First-principles data

At the GFN1-xTB (tight binding) level, NbW3S8 [Imm2, No. 44] shows a density of states within about 0.4 eV of the Fermi level of 0.308 states/eV per atom.